DFT results

| compound | symmetry | case | method | remark | result |
|---|---|---|---|---|---|
| vitreous Ta3N5 | - | reaction Ta-N + HCl → Ta-Cl + H-N of one molecule with one Ta-N bond, for one 2.06 Å Ta–N linkage taken as typical, its attacked Ta having 5 bonds to N and its outgoing N bridging 4 Ta at 100°, 112° and 134° to the linkage | PBE0-D3(BJ) on r²SCAN+rVV10 geometries | a learned potential made the glass | theoretical E_LUMO − E_HOMO at Γ for the starting cell without the molecule 3.08 eV |
| non-crystalline In-Ga oxide of metal composition In:Ga = 2:1 | - | In atom (bonded to 5 O at 2.00 to 2.18 Å) (the higher in coupling of 2 such), quenched, defect-free, sample ID 8 | r²SCAN with semicore states | such values missed their lab check, which had only other elements; a learned potential made the glass | ¹¹⁵In nuclear quadrupole coupling constant (C_Q) 155 MHz |
| amorphous InGaZnO_x (In/Ga/Zn molar ratio 4/1/1) | - | O atom (neighbours In at 2.03 Å (which has 5 O), In at 2.12 Å (5 O), In at 2.17 Å (5 O); 2.7 Å from the defect) at an O vacancy (charge 0; the missing O was bonded to 3 In; nearest metals In at 1.7 Å, In at 2.1 Å, In at 2.5 Å, In at 3.1 Å and In at 3.1 Å) | LAK ΔSCF on r²SCAN geometries | not checked against measurements; a learned potential made the glass; it may ionize in a larger cell | O 1s XPS binding energy shift vs. the mean over O atoms in the defect-free film -0.48 eV |
| amorphous InGaZnO_x (In/Ga/Zn molar ratio 1/1/4) | - | O atom (bonded to 2 In and 2 Zn; 3.97 Å from the defect) at interstitial H (charge -1; as a hydroxyl; nearest metals Zn at 2.5 Å, Zn at 2.7 Å, Zn at 2.8 Å, Zn at 2.8 Å and Ga at 3.0 Å) | HSE06 on r²SCAN geometries | such values missed their lab check; a learned potential made the glass; metals trap two of the electrons, and in HSE06 such forms are almost never as stable as charge +1; the sign means little, as η is near 1 | ¹⁷O C_Q 3.64 MHz |
| reaction TiCp2* → Ti(Cp)* + (Cp)* on N/Ti-terminated TiN(100) | - | - | harmonic transition-state theory on r²SCAN+rVV10//rev-vdW-DF2 | the same calculation in rev-vdW-DF2 missed its lab check on barriers; the saddle has no imaginary mode on a rigid slab; DFT didn't follow the whole path | log₁₀ of the forward rate constant k_f (s⁻¹) at 200 °C 8.7; log₁₀ of the forward rate constant k_f (s⁻¹) at 300 °C 9.6; log₁₀ of the forward rate constant k_f (s⁻¹) at 400 °C 10.3; log10 k_b (s⁻¹ per site, unit coverages) at 300 °C 9.5 |
| zincblende gallium arsenide | F-43m | O incorporated on the As sublattice neighboring Ga on the As site, charge +1, atom: O with 3 Ga at 1.98 to 2.01 Å, part of the defect | HSE06 ΔSCF on r²SCAN geometries | such values missed their lab check; the ground state's spin is unsure; one k-point can split like atoms by about 0.3 eV | O 1s XPS chemical shift vs. O on the As site (q = +1) -0.09 eV |
| MoO2Cl2* + Al* → MoO2Cl* + AlCl* on Mo(110) predosed to 14.3 Al per nm² | - | periodic surface cell of 1.12 square nanometres | rev-vdW-DF2 | this method missed its lab check on clean surfaces' barriers; the barrier may be too low, as DFT didn't follow the whole path; the clean surface was searched harder than the layer | TS energy shift, covered minus clean surface, gas-referenced 1.72 eV |
| non-crystalline In-Ga oxide of metal composition In:Ga = 3:1 | - | In atom (bonded to 5 O; to 6 O without the defect; 2.24 Å from the defect) at an O vacancy holding one H (charge -1; as H on metal; the missing O was bonded to 4 In; nearest metals In at 1.7 Å, In at 2.3 Å, In at 2.4 Å, In at 2.7 Å and In at 3.2 Å) | r2SCAN meta-GGA | such values missed their lab check, which had only other elements; a learned potential made the glass; it may ionize in a larger cell; metals trap two of the electrons, and in HSE06 such forms are almost never as stable as charge +1 | ¹¹⁵In nuclear quadrupole coupling constant (C_Q) 162 MHz; quadrupole asymmetry parameter η 0.75 |